Calculated properties

## gaseous WCl5(NHMe), name: pentachloro(methylamido)tungsten
G0W0@ωB97X-D3(BJ)//ωB97X-D3(BJ) results
remark: not checked against measurements
binding energy of occupied level 19 (counted from the highest, with levels of like energy grouped): 24.6 eV
binding energy of occupied level 20 (counted from the highest, with levels of like energy grouped): 25.0 eV
binding energy of occupied level 21 (counted from the highest, with levels of like energy grouped): 25.5 eV
binding energy of occupied level 22 (counted from the highest, with levels of like energy grouped): 28.4 eV

## gaseous SiH2(NEtMe), name: (ethylmethylamido)dihydridosilicon
G0W0@ωB97X-D3(BJ)//ωB97X-D3(BJ) results
remark: not checked against measurements
binding energy of occupied level 19 (counted from the highest, with levels of like energy grouped): 28.0 eV

## gaseous Ir(C5Me5)(CO), name: carbonyl(pentamethylcyclopentadienyl)iridium
G0W0@ωB97X-D3(BJ)//ωB97X-D3(BJ) results
remark: not checked against measurements; a ground state's spin is unsure
binding energy of occupied level 19 (counted from the highest, with levels of like energy grouped): 14.6 eV
binding energy of occupied level 20 (counted from the highest, with levels of like energy grouped): 14.9 eV
binding energy of occupied level 21 (counted from the highest, with levels of like energy grouped): 14.9 eV
binding energy of occupied level 22 (counted from the highest, with levels of like energy grouped): 15.6 eV
binding energy of occupied level 23 (counted from the highest, with levels of like energy grouped): 15.9 eV
binding energy of occupied level 24 (counted from the highest, with levels of like energy grouped): 17.2 eV

## gaseous Ru(vtms)(CO)4, name: tetracarbonyl(vinyltrimethylsilane)ruthenium
G0W0@ωB97X-D3(BJ)//ωB97X-D3(BJ) results
remark: not checked against measurements
binding energy of occupied level 19 (counted from the highest, with levels of like energy grouped): 16.6 eV
binding energy of occupied level 20 (counted from the highest, with levels of like energy grouped): 16.8 eV
binding energy of occupied level 21 (counted from the highest, with levels of like energy grouped): 18.9 eV
binding energy of occupied level 22 (counted from the highest, with levels of like energy grouped): 19.1 eV
binding energy of occupied level 23 (counted from the highest, with levels of like energy grouped): 19.5 eV
binding energy of occupied level 24 (counted from the highest, with levels of like energy grouped): 22.0 eV